Simulation summary

Within r²SCAN, CdReCO6 [P-1] is found to have a static εr of 5.2.
Within r2SCAN+rVV10, KAg2P [P4/nmm] is found to have a static εr of 10.5.
Within HSE06, BiAl(BO3)2 [C2] is found to have a static εr of 6.3.
KSbO2 [C2/c] was studied in r²SCAN, where its static εr equals 10.0.
Within HSE06, Rb2CaMg(BO3)2 [P-3m1] is found to have a static εr of 9.7.
LiSr3NbO6 [R-3c] was studied in HSE06, where its static εr equals 29.1.
Within r²SCAN, ZnZrO3 [R3c] is found to have a static εr of 31.2.
Within r²SCAN, orthorhombic Sr2Si [Pnma] is found to have a static εr of 25.0.
Within r²SCAN, KNaB10C2 [I4mm] is found to have a static εr of 7.8.
Within r²SCAN, Ca4BiSbO [I4mm] is found to have a static εr of 19.2.
Pb2PoSe [R-3m] was studied in r2SCAN+rVV10, where its static εr equals 473.8.
Na5LiAl2F12 [R3] was studied in r²SCAN, where its static εr equals 8.6.